DFT results

| Compound | Symmetry | Theory | Remark | Mixing energy relative to YNbO₄ and AlNbO₄ in the C2/c structure [meV/atom] |
|---|---|---|---|---|
| YAlNb₂O₈ | #5 | PBEsol | doubtful: the cell and its end members may not have kept one structure | 73.05 |